Simulation summary

* Zn4SeS3 (No. 215), I_S center, an ordered alloy: r2SCAN meta-GGA net atomic charge of I from Bader analysis, defect charge state +1 -0.41 e
* fluorinated α-Al2O3(0001), θ(F) = 15.3 nm⁻², ligand transfer F* + SiFCl3 → Cl* + SiF2Cl2, which hands Cl to a top Al atom (originally bonded to 3 O and 3 F), 1.37 nm² cell: ωB97M-V//r2SCAN+rVV10 (remark: r2SCAN+rVV10 missed its lab check on barriers; a surface atom is also pulled from its site) ΔE‡ relative to the adsorbed state 3.11 eV, relative energy of the transition state, with the separated reactants as zero 2.79 eV, activation energy of the reverse reaction, measured from the adsorbed products 1.05 eV, largest cumulative energy rise from any state to a later one on the reaction and desorption pathway 3.11 eV
* Bi3SbTe6 (No. 166), F_i center, an ordered alloy: HSE06 hybrid DFT minimum F–Bi interatomic distance in charge state +1 2.23 Å, minimum F–Bi interatomic distance in charge state -1 2.51 Å
* Ti2CN (No. 141), boron trapped by the titanium vacancy, B next to 1 N and 2 C, including the vacancy's formation, B taken from α-rhombohedral B, removed Ti referred to the pure element: RPBE on rescaled r2SCAN geometries (remark: not checked against measurements) dissolution energy neglecting zero-point vibrations 4.55 eV
* gas-phase dissociative electron attachment e⁻ + V(O)Et3 → V(O)Et2 + C2H5⁻: r2SCAN-D4//ωB97X-D3(BJ) (remark: not checked against measurements) thermodynamic threshold energy at 0 K 2.52 eV
* Al(CH3CH(CH2)CH3)2(CH3O) adsorbed on Al-terminated D023-ZrAl3(110): optB88-vdW//rev-vdW-DF2 (remark: the same calculation in rev-vdW-DF2 missed its lab check on binding energies; some starts fell apart, so it may be short-lived) Gibbs free energy change on adsorption (harmonic) at 200 °C and 10 Pa -0.72 eV, Gibbs free energy change on adsorption (harmonic) at 300 °C and 10 Pa -0.40 eV, Gibbs free energy change on adsorption (harmonic) at 400 °C and 10 Pa -0.09 eV
* IrSi (iridium monosilicide) (No. 62), (101) surface plane, MnP-type structure, axes b < a < c, 16.6 Å slab, relaxed in the 1×1 cell, cut between atomic planes 0.98 Å apart, with Si outermost on both sides, for the outermost Si atom: r2SCAN meta-GGA out-of-plane displacement Δz from the bulk site (positive outward) -0.43 Å, in-plane displacement from the bulk position 1.73 Å, net Bader charge 0.93 e, minimum Si-Ir distance 2.396 Å
* Si3N4 on the polar faces of GaN, N atom (bonded to 3 Si at 1.71 to 1.77 Å; 3.6 Å from the defect's centre; 5.3 Å into the amorphous Si3N4 from the interface at the N face (000-1) of GaN) at an N vacancy (charge +1; 3.7 Å into the amorphous Si3N4 from the interface at the Ga face (0001) of GaN) in a stack: PBEsol ΔSCF on HSE06 geometries (remark: atoms' shifts narrowly missed their lab check; one small model of the interface; includes a wider rearrangement of the stack; a lower structure may be missing; includes this model's interface dipole) ΔEB(N 1s) with respect to the mean EB inside the GaN without the defect 0.13 eV, initial-state contribution to the N 1s core-level shift relative to the mean line position inside defect-free GaN -0.73 eV, N 1s core-level shift due to final-state screening, measured from the interior average of the GaN with the defect absent 0.86 eV
* wurtzite GaN (P63mc), interstitial Mo, charge +1, spin 1/2, about C3v symmetry, nucleus: Mo with 6 N at 2.25 to 2.36 Å and 6 Ga at 2.30 to 2.69 Å, part of the defect and with the most spin: r2SCAN on HSE06 geometries (remark: transition-metal guests' couplings missed their lab check; the orbital term is left out, and may be large) isotropic ⁹⁵Mo hyperfine coupling a 84.5 MHz, anisotropic ⁹⁵Mo hyperfine constant b (A∥ = a + 2b) -18.8 MHz
* amorphous In-Ga-O with In:Ga = 2:1, In atom (bonded to 6 O; 3.38 Å from the defect) at interstitial H (charge +1; as a hydroxyl; nearest metals Ga at 2.3 Å, In at 2.4 Å, Ga at 2.6 Å, In at 3.0 Å and In at 3.4 Å): LAK on r2SCAN geometries (remark: such values missed their lab check, which had only other elements; a learned potential made the glass) ¹¹⁵In quadrupole coupling C_Q (eQV_zz/h) 336 MHz
* indium aluminum phosphide InAlP2 (No. 115), Te_P center, in the growth that favours it most, with chemical potentials relative to the elements of -0.38 eV for Te and -0.18 eV for P: r2SCAN with HSE06 band edges (remark: not converged with the cell's size; not checked against measurements) formation energy at the VBM for charge state +1 -0.39 eV, defect formation energy at mid-gap 0.74 eV
* TaAl3 (I4/mmm), D022 structure, under a constant hydrostatic pressure of 8 GPa, in tension along [100], other stresses relaxed, stress and strain counted from the hydrostatic state: r2SCAN meta-GGA (remark: not checked against measurements; approximate; only a few wavevectors were tested) ideal strength (true stress, limited by phonon instability) 26.4 GPa, critical engineering tensile strain εc for the first lattice instability 13.5 %